Simulation summary

Task: estimate the SevenNet-l3i5+D3(BJ) (machine-learned potential) result for the (110) B3 aluminum phosphide surface (slab thickness = 7.8 Å).
Answer: γ_surf 1.16 J/m^2

Q: What does DFT (PBEsol) give for the (110) surface of xenotime YPO4 (I41/amd) (7.3 Å film)?
A: The γ_surf is 0.95 J/m^2.

Q: What does MACE-MPA-0 (machine-learned potential) give for the (110) BeCoNiGe surface (F4̄3m, No. 216) (slab thickness = 3.9 Å)?
A: The γ_surf is 1.41 J/m^2.

Task: estimate the DFT-LDA result for the (112̄0) B₂NP surface (R3m, No. 160) (slab thickness = 8.7 Å) (remark: doubtful: it includes the strain energy of another functional's geometry).
Answer: γ_surf 0.81 J/m^2

Q: What does MS2 give for the (110) cubic sodium bismuthide surface (slab thickness = 5.4 Å) (remark: doubtful: it includes the strain energy of another functional's geometry)?
A: The γ_surf is 0.34 J/m^2.

Q: What does DFT (PBE) give for the (101) Zr₄AuP surface (P4/mcc, No. 124) (slab thickness = 4.1 Å) (remark: doubtful: it includes the strain energy of another functional's geometry)?
A: The γ_surf is 1.63 J/m^2.

Task: estimate the PET-OMAD-S+D3(BJ) (machine-learned potential) result for the (11-20) surface of Al2PAs (R3m) (7.9 Å film).
Answer: γ_surf 1.15 J/m^2

Q: What does r2SCAN meta-GGA give for the (010) surface plane of sodium selenate (Na₂SeO₄) (Fddd, No. 70) (slab thickness = 7.8 Å)?
A: The γ_surf is 0.46 J/m^2.

Task: estimate the DFT (PBEsol) result for the (110) cubic gallium arsenide surface (slab thickness = 6.0 Å).
Answer: γ_surf 0.73 J/m^2
In the lab, the (110) surface of GaAs (F-43m) shows a surface energy of 0.86 J/m² (zinc-blende, (110) face).

Q: What does DFT-LDA give for the (112̄0) surface plane of cadmium silicon arsenide (CdSiAs₂) (R3m, No. 160) (slab thickness = 4.2 Å) (remark: doubtful: it includes the strain energy of another functional's geometry)?
A: The γ_surf is 0.38 J/m^2.

Q: What does PBE+D3(BJ) give for the (100) AgLiS surface (Cmcm, No. 63) (slab thickness = 6.8 Å) (remark: doubtful: it includes the strain energy of another functional's geometry)?
A: The γ_surf is 0.61 J/m^2.

Task: estimate the DFT (PBE) result for the (110) surface of LiAg2Cd (Fm-3m) (9.4 Å film).
Answer: γ_surf 0.68 J/m^2

Q: What does EAM (force field) give for the (110) FeCoPtNi surface (P4mm, No. 99) (slab thickness = 3.7 Å)?
A: The γ_surf is 2.36 J/m^2.

Task: estimate the SevenNet-0 (machine-learned potential) result for the (010) surface of SnS (Pnma) (4.0 Å film).
Answer: γ_surf 0.17 J/m^2

Task: estimate the DFT (PBEsol) result for the (100) NbW₂ surface (Fmmm, No. 69) (slab thickness = 8.0 Å) (remark: doubtful: it includes the strain energy of another functional's geometry).
Answer: γ_surf 3.91 J/m^2

Q: What does MACE-MPA-0 (machine-learned potential) give for the (010) cubic palladium diselenide surface (slab thickness = 12.5 Å)?
A: The γ_surf is 0.19 J/m^2.

Task: estimate the DFT (PBEsol) result for the (100) surface of TiWO5 (Pmn21) (3.8 Å film).
Answer: γ_surf 0.48 J/m^2

Task: estimate the DFT-LDA result for the (001) surface plane of cobalt (Co) (Fd3̄m, No. 227) (slab thickness = 7.6 Å) (remark: doubtful: it includes the strain energy of another functional's geometry).
Answer: γ_surf 2.90 J/m^2
Measurements on Co (Fm-3m) find a mean surface energy of 2.282 J/m² (high temperature, near melting point).

Task: estimate the DFT (PBE) result for the (010) ordered Ga₀.₅Al₀.₅Sb surface (Cm, No. 8) (slab thickness = 5.6 Å).
Answer: γ_surf 0.16 J/m^2

Task: estimate the PET-OMAD-S (machine-learned potential) result for the (010) surface of Rb2Pd3Se4 (Fddd) (8.3 Å film).
Answer: γ_surf 0.70 J/m^2

Q: What does DFT (PBEsol) give for the (110) Ga₃P₂As surface (Cmc2₁, No. 36) (slab thickness = 3.8 Å)?
A: The γ_surf is 0.61 J/m^2.

Task: estimate the PET-OMAD-S (machine-learned potential) result for the (11-20) surface of InScN2 (P3m1) (5.3 Å film).
Answer: γ_surf 1.55 J/m^2

Task: estimate the WC result for the (100) BaMgSi surface (P4/nmm, No. 129) (slab thickness = 9.2 Å) (remark: doubtful: it includes the strain energy of another functional's geometry).
Answer: γ_surf 0.81 J/m^2

Q: What does DFT-LDA give for the (0001) Pt₂Si₃ surface (P6₃/mmc, No. 194) (slab thickness = 18.2 Å) (remark: doubtful: it includes the strain energy of another functional's geometry)?
A: The γ_surf is 1.38 J/m^2.

Task: estimate the DFT-LDA result for the (001) TiCu₂ surface (Cmcm, No. 63) (slab thickness = 6.5 Å).
Answer: γ_surf 2.00 J/m^2

Q: What does PET-OMat-S (machine-learned potential) give for the (001) rock salt lanthanum phosphide surface (Fm3̄m, No. 225) (slab thickness = 15.1 Å)?
A: The γ_surf is 0.59 J/m^2.

Task: estimate the r2SCAN meta-GGA result for the (100) surface plane of hafnium germanate (HfGeO₄) (Cmmm, No. 65) (slab thickness = 9.7 Å).
Answer: γ_surf 1.23 J/m^2

Task: estimate the CHGNet 0.3.0 (machine-learned potential) result for the (110) surface of zinc-blende AlAs (F-43m) (8.0 Å film).
Answer: γ_surf 0.42 J/m^2

Task: estimate the MACE-MPA-0 (machine-learned potential) result for the (100) surface of Ni3Fe (Pmmn) (8.0 Å film).
Answer: γ_surf 2.23 J/m^2

Q: What does WC give for the (112̄0) ordered GaP₀.₂As₀.₈ surface (R3m, No. 160) (slab thickness = 6.0 Å) (remark: doubtful: it includes the strain energy of another functional's geometry)?
A: The γ_surf is 0.76 J/m^2.

Task: estimate the DFT-LDA result for the (100) surface of Cu2Sb-type MnAlGe (P4/nmm) (7.7 Å film) (remark: doubtful: it includes the strain energy of another functional's geometry).
Answer: γ_surf 1.74 J/m^2

Task: estimate the r2SCAN meta-GGA result for the (001) orthorhombic nickel germanide surface (slab thickness = 11.5 Å).
Answer: γ_surf 1.59 J/m^2